crystal & symmetry & case & functional & result \\
\hline
monoclinic La₃P₂ & C2/m, no. 12 & - & r2SCAN+D3(BJ)-ATM & near-Fermi-level density of states (DOS, window half-width ≈ 0.4 eV) 0.753 states/eV per atom \\
Hf2ZrIr6Pt3 & C2/m & +1.5% biaxial strain in the (001) plane & AM05 & near-Fermi-level density of states (DOS, window half-width ≈ 0.4 eV) 0.536 states/eV per atom; ΔE vs. the undeformed cell 12.88 meV atom⁻¹; mean in-plane normal stress in the tension-positive convention 8.928 GPa \\
triclinic PtPdTe₁₀ & P1̄, no. 2 & - & r²SCAN & near-Fermi-level density of states (DOS, window half-width ≈ 0.4 eV) 0.394 states/eV per atom; highest phonon frequency at q = 0 for the cell used in the calculation 167.7 cm-1; E_mix (ref. PtTe₅ and PdTe₅, both C2/m) -0.181 meV atom⁻¹ \\
orthorhombic AlCo₄La & Cmmm, no. 65 & - & r²SCAN & near-Fermi-level density of states (DOS, window half-width ≈ 0.4 eV) 0.849 states/eV per atom; DOS spin polarization near E_F -33.86 %; largest local magnetic moment (spin contribution) 1.786 μ_B \\
monoclinic yttrium monosilicide (YSi) & P2₁/m, no. 11 & - & LDA & near-Fermi-level density of states (DOS, window half-width ≈ 0.4 eV) 0.542 states/eV per atom \\
orthorhombic CuIrW₂ & Fmmm, no. 69 & - & HISS & near-Fermi-level density of states (DOS, window half-width ≈ 0.4 eV) 0.636 states/eV per atom \\
trigonal TiTa₅CN₅ & P3m1, no. 156 & - & LDA & near-Fermi-level density of states (DOS, window half-width ≈ 0.4 eV) 0.424 states/eV per atom \\
tetragonal Al₆Cu₂RhPt₃ & I4mm, no. 107 & (001) plane strained biaxially by +2%, remaining dimensions unchanged & N12 & near-Fermi-level density of states (DOS, window half-width ≈ 0.4 eV) 0.353 states/eV per atom; ΔE vs. the undeformed cell 9.610 meV atom⁻¹; mean in-plane normal stress in the tension-positive convention 6.197 GPa \\